Calculations on the Y_Hf–Cu_i complex in m-HfO2 (charge 0, atom: O with 1 Cu at 1.96 Å, 2 Hf at 2.11 to 2.12 Å and 1 Y at 2.32 Å, 2.0 Å from the defect) with r²SCAN yield a net Bader charge on O in the ground state of -1.30 e and a Δq_Bader(O) relative to the pristine bulk of 0.00 e.
With r²SCAN, we obtain for the point defect Nb_Mg in MgO (charge +3) an average Bader charge of 6 O atoms 2.0 Å from the defect center of -1.48 e and an average Bader charge of 9 Mg atoms 3.1 Å from the defect center of 1.67 e.
With r²SCAN, we obtain for Nb on Zr's site next to Si on Zr's site in monoclinic ZrO2 [P21/c] (charge +1, atom: O with 1 Si at 1.69 Å and 3 Zr at 2.41 to 2.84 Å, 1.7 Å from the defect) a net Bader charge on O in the ground state of -1.52 e and a Δq_Bader(O) relative to the pristine bulk of -0.16 e.
Calculations on Al on Ga's site next to Ti on Ga's site in β-Ga2O3 [C2/m] (charge +1, on the Ga site with 6 O at 1.94 to 2.07 Å) with r²SCAN yield a Bader partial charge q on one oxygen atom lying 1.2 Å from the defect center of -1.31 e, a Bader partial charge q on one oxygen atom lying 1.4 Å from the defect center of -1.38 e, an average Bader charge of 2 O atoms 2.4 Å from the defect center of -1.39 e, an average Bader charge of 2 O atoms 2.5 Å from the defect center of -1.27 e, a Bader partial charge q on one gallium atom lying 2.7 Å from the defect center of 2.00 e and an average Bader charge of 2 Ga atoms 3.0 Å from the defect center of 1.92 e.
With r²SCAN, we obtain for As on Ge's site next to a vacancy of O in rutile GeO2 [P42/mnm] (charge -1) (remark: the vacancy's electrons may be shared out unevenly) an average Bader charge of 4 O atoms 2.3 Å from the defect center of -1.27 e, an average Bader charge of 2 Ge atoms 2.5 Å from the defect center of 1.98 e, a Bader partial charge q on one oxygen atom lying 2.9 Å from the defect center of -1.24 e, an average Bader charge of 2 O atoms 3.0 Å from the defect center of -1.28 e, an average Bader charge of 2 Ge atoms 3.1 Å from the defect center of 2.59 e and an average Bader charge of 4 O atoms 3.2 Å from the defect center of -1.29 e.
With r²SCAN on r²SCAN+rVV10 geometries, we obtain for a surface O atom (bonded to Si, and to Ta of the adsorbate; level with the adsorbate-free surface's top heavy atom) beside the adsorbed product of the step O-Ta(NMe2)4* + H → O-Ta(NMe2)3* + HNMe2 (earlier: Ta(NMe2)5 binds at O-H and loses NMe2 as HNMe2) on α-cristobalite SiO2(101) surface with 4.9 single silanol groups per nm² (coverage 0.61 per nm²) (remark: the product may have lower forms) an O Bader charge (ground state) of -1.46 e and a q_Bader(O) with the core hole (hole charge included) of -0.84 e.
With r²SCAN on r²SCAN+rVV10 geometries, we obtain for an O atom (in C3NiO3; bonded to C; one of 3 alike) of the adsorbed product of the step Ni(CO)4 → Ni(CO)3* + CO* on bare Cu(111) surface (coverage 1.14 per nm²) (remark: the product may have lower forms) an O Bader charge (ground state) of -1.14 e, a q_Bader(O) with the core hole (hole charge included) of -0.73 e and an increase in the adsorbate's Bader electron population with the core hole (an overestimate of the charge transfer) of 0.84.
Calculations on O on Si's site at the triple Shockley stacking fault (5,3) on (0001) in SiC [P63mc] (4H polytype, Zhdanov numbers counted towards the Si face, charge 0) with r²SCAN (VASP) yield a Bader charge of O at the site nearest the fault plane of -0.7 e, a d_min(O–C) at the site closest to the fault plane of 1.609 Å, an off-center displacement of O at the site closest to the fault plane of 0.38 Å, a Q_Bader(O), far from the fault of -0.7 e, a minimum O–C distance far from the fault plane of 1.609 Å and an off-site shift Δr(O) at a site remote from the fault of 0.38 Å.
Calculations on the Si_Hf–Y_Hf complex in HfSiO4 [I41/amd, #141] (charge -1) with r²SCAN yield a Bader partial charge q on one oxygen atom lying 1.2 Å from the defect center of -1.60 e, a Bader partial charge q on one oxygen atom lying 1.4 Å from the defect center of -1.60 e, a Bader partial charge q on one silicon atom lying 1.6 Å from the defect center of 3.18 e, a mean net Bader charge of 2 oxygen atoms located 2.6 Å from the center of the defect (algebraically lower of 2 site types there) of -1.58 e, an O Bader charge averaged over 2 atoms of the type with the higher signed value among 2 types 2.6 Å from the defect center of -1.51 e and a Bader partial charge q on one silicon atom lying 2.8 Å from the defect center of 3.18 e.
With r²SCAN, we obtain for the Al_La–H_i complex in hexagonal La2O3 [P-3m1, #164] (charge -1, atom: O with 5 La at 2.41 to 2.87 Å, 3.6 Å from the defect) a net Bader charge on O in the ground state of -1.41 e and a Δq_Bader(O) relative to the pristine bulk of 0.03 e.
Calculations on the Al_In–W_In complex in bixbyite In2O3 [Ia-3, #206] (charge +3, on the In site with 6 O at 2.13 to 2.23 Å, atom: O with 1 Al at 2.00 Å, 1 W at 2.09 Å, 2 In at 2.33 to 2.40 Å and 1 O at 2.55 Å, 2.0 Å from the defect) with r²SCAN yield a net Bader charge on O in the ground state of -1.35 e and a Δq_Bader(O) relative to the pristine bulk of -0.06 e.
Calculations on an O atom (bonded to C, and to 2 W of the surface) of intact adsorbed butanal on bare W(110) (coverage 0.88 per nm²) with r²SCAN on r²SCAN+rVV10 geometries yield an O Bader charge (ground state) of -1.13 e, a q_Bader(O) with the core hole (hole charge included) of -0.74 e and an increase in the adsorbate's Bader electron population with the core hole (an overestimate of the charge transfer) of 0.63.
With r²SCAN on r²SCAN+rVV10 geometries, we obtain for a surface O atom (bonded to 3 Al, and to Ga of the adsorbate; 2.0 Å below the adsorbate-free surface's top heavy atom) beside intact adsorbed GaEt3 on Al2O3 (amorphous, 7.2 surface F per nm²) (coverage 0.90 per nm²) (remark: one small patch, and a learned potential made the glass; the surface is metastable, as it has a lower form; a bond of the surface opens) an O Bader charge (ground state) of -1.64 e and a q_Bader(O) with the core hole (hole charge included) of -0.97 e.
With r²SCAN, we obtain for the Al_Hf–Ta_Hf complex in ordered Hf0.5Zr0.5O2 [Pc, #7] (polar orthorhombic phase, Hf and Zr in alternate (001) planes, charge 0) a Bader partial charge q on one oxygen atom lying 2.9 Å from the defect center of -1.30 e, a Bader partial charge q on one oxygen atom lying 3.0 Å from the defect center of -1.31 e, a Bader partial charge q on one oxygen atom lying 3.2 Å from the defect center of -1.41 e, a Bader partial charge q on one oxygen atom lying 3.3 Å from the defect center of -1.31 e, a Bader partial charge q on one oxygen atom lying 3.5 Å from the defect center of -1.31 e and a q_Bader(O) for one atom 3.7 Å from the defect center (lower of 2 distinct values at this distance) of -1.39 e.
Calculations on the Cu_Zn–Li_i complex in ZnO (charge 0) with r²SCAN yield a Bader partial charge q on one oxygen atom lying 1.8 Å from the defect center of -1.25 e, an average Bader charge of 2 O atoms 2.1 Å from the defect center of -1.31 e, a Bader partial charge q on one oxygen atom lying 2.6 Å from the defect center of -1.22 e, a Bader partial charge q on one oxygen atom lying 3.0 Å from the defect center of -1.32 e, an average Bader charge of 3 Zn atoms 3.1 Å from the defect center of 1.26 e and an average Bader charge of 2 Zn atoms 3.3 Å from the defect center of 1.25 e.
With r²SCAN on r²SCAN+rVV10 geometries, we obtain for a surface O atom (bonded to Ga, and to Hf of the adsorbate; 0.5 Å below the adsorbate-free surface's top heavy atom) beside the adsorbed product of the step O-Hf(NMe2)3* + H2O → O-Hf(NMe2)2(OH)* + HNMe2 (earlier: Hf(NMe2)4 binds at O-H and loses NMe2 as HNMe2) on amorphous InGaZnO4 surface at a coverage of 6.9 OH per nm² (coverage 0.86 per nm²) (remark: one small patch, and a learned potential made the glass; the surface is metastable, as it has a lower form; the product may have lower forms) an O Bader charge (ground state) of -1.25 e and a q_Bader(O) with the core hole (hole charge included) of -0.74 e.
With r²SCAN on r²SCAN+rVV10 geometries, we obtain for an O atom (bonded to C; O-C 1.15 Å; one of 2 alike) of intact adsorbed Mo(CO)6 on bare (001) surface of C54-TiSi2 (coverage 0.64 per nm²) (remark: the thin slab distorts; the surface is metastable, as it has a lower form; at best metastable, as a reacted form is lower; a charge-transfer final state, so the main line may lie higher) a q_Bader(O) with the core hole (hole charge included) of -0.73 e and an increase in the adsorbate's Bader electron population with the core hole (an overestimate of the charge transfer) of 0.76.